Calculated properties

ωB97M-V/SMD//B3LYP-D4 gives the intermediate of Si-Si bond oxidation by H2SO5 in SiF3-SiH3 (Si cluster model) in aqueous solution (3 further explicit waters, etchant at 1 mol/L, its parts already together, multistep oxidation; at this point: adduct) a Wiberg bond index (WBI) for the Si-Si bond to the departing group of 0.86, an IAO charge on the central Si atom of 1.65 e, an IAO charge on the leaving Si of 0.29 e and a Wiberg bond index of the newly formed Si–O bond of 0.46.
ωB97M-V/SMD//B3LYP-D4 predicts that TS2, oxidation of Si-Si by H2O2 in water, cluster SiH2(SiH3)-SiH3 (silicon model) (6 further explicit waters, etchant at 1 mol/L, multistep oxidation; at this point: Si-O forms, Si-Si breaks, O-O breaks and H transfer) has a Wiberg bond index (WBI) for the Si-Si bond to the departing group of 0.71, an IAO charge on the central Si atom of 0.15 e, an IAO charge on the leaving Si of 0.65 e and a Wiberg bond order of the Si–O bond being formed of 0.17.
ωB97M-V/SMD//B3LYP-D4 predicts that the fifth transition state in the aqueous cleavage of the Si-Si bond of SiF3-SiH3 (a cluster model of silicon) by NH2O⁻ (3 further explicit waters, etchant at 1 mol/L, associative path; at this point: Si-Si breaks) has a Wiberg bond index (WBI) for the Si-Si bond to the departing group of 0.18, an IAO charge on the central Si atom of 1.92 e and an IAO charge on the leaving Si of -0.21 e.
ωB97M-V/SMD//B3LYP-D4 predicts that TS2 of Si–Si bond oxidation by HO2⁻(aq), SiF3–SiH2OH silicon model cluster (3 further explicit waters, etchant at 1 mol/L, multistep oxidation; at this point: Si-O forms, Si-Si breaks, O-O breaks and 3 H transfers) has a Wiberg bond index (WBI) for the Si-Si bond to the departing group of 0.63, an IAO charge on the central Si atom of 1.73 e and an IAO charge on the leaving Si of 0.77 e.
ωB97M-V/SMD//B3LYP-D4 gives the TS3 structure for aqueous HF2⁻ cleavage of the Si-Si bond of the silicon cluster model Si(SiH3)F2-SiH3 (4 further explicit waters, etchant at 1 mol/L, associative path; at this point: Si-Si breaks) a Wiberg bond index (WBI) for the Si-Si bond to the departing group of 0.26, an IAO charge on the central Si atom of 1.59 e and an IAO charge on the leaving Si of -0.20 e.
ωB97M-V/SMD//B3LYP-D4 predicts that the intermediate in the aqueous oxidation of the Si-Si bond of SiH2-SiH2 in the ring SiH2(SiH2)4 (a cluster model of amorphous silicon) by peracetic acid (3 further explicit waters, etchant at 1 mol/L, multistep oxidation; at this point: adduct) has a Wiberg bond index (WBI) for the Si-Si bond to the departing group of 0.94, an IAO charge on the central Si atom of 0.44 e, an IAO charge on the leaving Si of 0.16 e and a Wiberg bond index of the newly formed Si–O bond of 0.28.
ωB97M-V/SMD//B3LYP-D4 predicts that the first transition state in the aqueous cleavage of the Si-Si bond of SiH2(NH2)-SiH3 (a cluster model of silicon-rich nitride) by water (3 further explicit waters, in pure water, associative path; at this point: Si-O forms and 4 H transfers) has a Wiberg bond index (WBI) for the Si-Si bond to the departing group of 0.99, an IAO charge on the central Si atom of 0.74 e, an IAO charge on the leaving Si of 0.37 e and a Wiberg bond order of the Si–O bond being formed of 0.23.
ωB97M-V/SMD//B3LYP-D4 predicts that the intermediate in the aqueous oxidation of the Si-Si bond of SiF3-Si(GeH3)3 (a cluster model of SiGe) by peracetic acid (3 further explicit waters, etchant at 1 mol/L, multistep oxidation; at this point: adduct) has a Wiberg bond index (WBI) for the Si-Si bond to the departing group of 0.84, an IAO charge on the central Si atom of 1.68 e, an IAO charge on the leaving Si of -0.14 e and a Wiberg bond index of the newly formed Si–O bond of 0.49.
ωB97M-V/SMD//B3LYP-D4 predicts that the second transition state in the aqueous cleavage of the Si-Si bond of SiH2(NH2)-SiH3 (a cluster model of silicon-rich nitride) by F⁻ (3 further explicit waters, etchant at 1 mol/L, associative path; at this point: H transfer) has a Wiberg bond index (WBI) for the Si-Si bond to the departing group of 0.95, an IAO charge on the central Si atom of 0.86 e and an IAO charge on the leaving Si of 0.31 e.
ωB97M-V/SMD//B3LYP-D4 gives the first TS in water-mediated Si-Si bond cleavage of the silicon cluster Si(SiH3)(OH)2-SiH3 in aqueous solution (4 further explicit waters, in pure water, direct path with no adduct; at this point: Si-O forms, Si-Si breaks and H transfer) a Wiberg bond index (WBI) for the Si-Si bond to the departing group of 0.28, an IAO charge on the central Si atom of 1.42 e, an IAO charge on the leaving Si of -0.21 e and a Wiberg bond order of the Si–O bond being formed of 0.63.
ωB97M-V/SMD//B3LYP-D4 gives the intermediate in the aqueous oxidation of the Si-Si bond of SiHF-Si on an edge of a ten-atom cage cut from silicon and capped with H, as on a (100) face (a cluster model of silicon) by H2O2 with HF (3 further explicit waters, etchant at 1 mol/L, its parts already together, multistep oxidation; at this point: adduct) a Wiberg bond index (WBI) for the Si-Si bond to the departing group of 0.91, an IAO charge on the central Si atom of 0.81 e, an IAO charge on the leaving Si of -0.01 e and a Wiberg bond index of the newly formed Si–O bond of 0.39.
ωB97M-V/SMD//B3LYP-D4 predicts that the first transition state in the aqueous cleavage of the Si-Si bond of Si(OH)3-SiH2BH3⁻ (a cluster model of boron-doped silicon) by OH⁻ (3 further explicit waters, etchant at 1 mol/L, associative path; at this point: Si-O forms) (remark: continuum solvation is poor at so high a charge) has a Wiberg bond index (WBI) for the Si-Si bond to the departing group of 0.90, an IAO charge on the central Si atom of 1.49 e, an IAO charge on the leaving Si of 0.23 e and a Wiberg bond order of the Si–O bond being formed of 0.21.
ωB97M-V/SMD//B3LYP-D4 gives the second transition state in the aqueous cleavage of the Si-Si bond of SiF-Si across the dimer of a nine-atom cage cut from Si(100) and capped with H (a cluster model of silicon) by water (3 further explicit waters, in pure water, associative path; at this point: Si-Si breaks) a Wiberg bond index (WBI) for the Si-Si bond to the departing group of 0.20, an IAO charge on the central Si atom of 1.04 e and an IAO charge on the leaving Si of -0.40 e.
ωB97M-V/SMD//B3LYP-D4 predicts that the second transition state in the aqueous cleavage of the Si-Si bond of SiF3-SiH2CH3 (a cluster model of carbon-doped silicon) by HF (3 further explicit waters, etchant at 1 mol/L, associative path; at this point: Si-Si breaks and 2 H transfers) has a Wiberg bond index (WBI) for the Si-Si bond to the departing group of 0.46, an IAO charge on the central Si atom of 1.83 e and an IAO charge on the leaving Si of 0.69 e.